Computed values

Crystal	Space group	Functional	Shortest distance from Cd to its first shell of neighbours [Å]	Longest distance from Cd to its first shell of neighbours [Å]
CdPb₃SeTe₃	Cm	DFT-HSE06	2.759	3.846
Cd₂SSe₃Sn	Cm	DFT-HSE06	2.563	2.673
C₂₈H₃₂CdO₉	C2	r2SCAN+D3(BJ)	2.248	2.795
Cd₃Se₂Sn₂Te₃	C2/m	DFT-r2SCAN	2.838	3.100